DFT results

Q: What does HSE06 give for the point defect C$_\text{P}$ in tetragonal InAlP$_2$ (space group P$\bar{4}$m2)?
A: The nearest-neighbour C–Al distance, charge state -1 is 2.00 Å and the C off-site displacement, q = -1 is 0.04 Å.